Calculations on a single silver adatom at an A-type step, with its square microfacet, on Ni(111) with transition-state theory on RPBE (remark: the same calculation in r2SCAN+rVV10 missed its lab check on barriers; only a scale, as the barrier is under 3 kT) yield a k_edge per path for hopping along the step foot (T = 400 °C) of 1.1e+11 s⁻¹. With r²SCAN, we obtain for Si3Ge (P-4m2) with a substitutional Bi concentration of 1.9×10²⁰/cm³ (1.56% of Ge lattice sites) (atomically ordered alloy, neutral dopants on a regular lattice, r2SCAN cell of the dopant-free crystal, SOC off) (remark: not checked against measurements) an energy of the conduction valley at 0.33 of the way from Γ to Z relative to the band edge in the undoped host of 0.189 eV and a Δ(E_valley − E_CBM) on doping for the conduction valley at fraction 0.33 from Γ toward Z of 0.032 eV. With HSE, we obtain for a N–Li defect pair (N_O–Li_Ga) in monoclinic gallium oxide (charge +2, spin 1/2, on the Ga site with 4 O at a mean 1.84 Å and the O site with 3 Ga at a mean 1.87 Å, about C1 symmetry, nucleus: O with 1 N at 1.34 Å, 1 Li at 1.88 Å and 1 Ga at 2.15 Å, 1.34 Å from the atom with the most spin) an a_iso(¹⁷O) of -19.9 MHz, an axial component of the ¹⁷O hyperfine tensor, (A∥ − A_iso)/2 of -34.5 MHz, a C_Q(¹⁷O) of -13.2 MHz, an electric field gradient asymmetry parameter of 0.27, a Voronoi atomic spin population ρ of 0.184 electrons and a net s-electron spin within the atom's projector augmented-wave sphere of 0.003 electrons. Calculations on an interstitial As atom in ordered inverse spinel zinc orthostannate (#91) (Δμ_i = 0 for all elements, relative to the elemental phases) with HSE (remark: a lower state may be missing; the guest may have taken a host atom's site; an unsure finite-size correction; not checked against measurements) yield a midgap formation energy of 1.47 eV, an equilibrium charge state for a mid-gap Fermi level of 5 e and a defect formation energy at the valence band maximum (q = +5) of -6.81 eV. With DD-PBE0 on r2SCAN geometries, we obtain for Rh_i in amorphous Al3O3N (most stable site in each amorphous cell, cell-averaged) (remark: not checked against measurements; a learned potential made the glass) a double donor level (+1/+2) above E_v of 2.29 eV, a donor level (0/+1) above E_v of 3.58 eV and an acceptor ionization energy (−1/0) of 4.07 eV. With rev-vdW-DF2, we obtain for the band of the bend of CH bonded to two C and Hf (the 5th highest in wavenumber of 7 such; one mode per cell) at the reacting site after the step O-H* + Hf(MeCp)2Me(OMe) → O-Hf(MeCp)Me(OMe)* + MeCpH on α-cristobalite SiO2(101) surface with 4.9 single silanol groups per nm² (computational cell 1.6 nm² in area) (remark: not checked against measurements; the product may have lower forms) an IR intensity per cell with the field normal to the surface of 11 km/mol. Calculations on diffusion of interstitial Pt in theta-alumina (path: the lowest for long-range travel along one line, charge +2) with r²SCAN (remark: a rival form or path lies close; not checked against measurements) yield a lowest principal component of the activation elastic dipole tensor, transition state minus the orientation average of the ground state (positive if the crystal expands) of -20.7 eV, an intermediate principal value of the saddle-point elastic dipole tensor relative to the orientation-averaged ground state (positive = expansive) of -6.1 eV and a highest principal value of the activation elastic dipole tensor (saddle point minus orientation-averaged ground state, positive for expansion) of 14.2 eV. Calculations on C at a vacancy of Cu near Cu on Al's site in trigonal Cu2Al3 (#164) (replacing one 1a Al atom) with r²SCAN (remark: may depend on the cell's size) yield a displacement of the C atom from the nearest ideal Cu lattice site of 0.92 Å.